Within HSE, MgHgZnCdS4 (Pm, no. 6) is found to have a mean distance from Zn to its 4 nearest neighbours of 2.381 Å and a mean distance from Cd to its 4 nearest neighbours of 2.550 Å. Sr4ZnCdO6 (C2/m, no. 12) was studied in GGA-PBEsol, where its mean distance from Zn to its 4 nearest neighbours equals 2.014 Å and its mean distance from Cd to its 4 nearest neighbours equals 2.164 Å. Within HSE, ZnCd3Si4As8 (C2) is found to have a mean distance from Zn to its 4 nearest neighbours of 2.522 Å and a mean distance from Cd to its 4 nearest neighbours of 2.632 Å. Within HSE, Zn5CdS5Se (P2, no. 3) is found to have a mean distance from Zn to its 4 nearest neighbours of 2.380 Å and a mean distance from Cd to its 4 nearest neighbours of 2.521 Å. Within r²SCAN, Zr3Pt3ZnGa2 (Amm2) is found to have a mean distance from Zn to its 4 nearest neighbours of 2.655 Å. Within r²SCAN, Ba4Ag4ZnCoO4Se4 (Cmmm, no. 65) is found to have a mean distance from Zn to its 4 nearest neighbours of 2.112 Å. BeZn2CdSeTe3 (Cm) was studied in HSE, where its mean distance from Zn to its 4 nearest neighbours equals 2.620 Å and its mean distance from Cd to its 4 nearest neighbours equals 2.740 Å. MgZn2HgSeTe3 (Pm, no. 6) was studied in GGA-PBEsol, where its mean distance from Zn to its 4 nearest neighbours equals 2.612 Å and its mean distance from Hg to its 4 nearest neighbours equals 2.773 Å. Within r²SCAN, Zn3Hg5Se4Te4 (Cm, no. 8) is found to have a mean distance from Zn to its 4 nearest neighbours of 2.571 Å and a mean distance from Hg to its 4 nearest neighbours of 2.766 Å. Cu4ZnCoPb2Se8 (Amm2, no. 38) was studied in GGA-PBEsol, where its mean distance from Zn to its 4 nearest neighbours equals 2.440 Å. Hg2ZnCd7S4Se6 (Cm, no. 8) was studied in r²SCAN, where its mean distance from Zn to its 4 nearest neighbours equals 2.462 Å and its mean distance from Cd to its 4 nearest neighbours equals 2.616 Å. BeZn2Hg2Te5 (Pm) was studied in r²SCAN, where its mean distance from Zn to its 4 nearest neighbours equals 2.645 Å and its mean distance from Hg to its 4 nearest neighbours equals 2.806 Å.